Formula & Symmetry & Theory & Theoretical density [g/cm³] & Nearest-neighbor distance averaged over all atoms [Å] & Lattice parameter along the a axis [Å] & Unit cell dimension c [Å] & ⟨d⟩ from the Au site to its 4 NNs [Å] \\
\hline
gold gallium telluride (AuGaTe2) & #122 & DFT-r2SCAN & 7.205 & 2.675 & 6.260 & 12.28 & 2.731 \\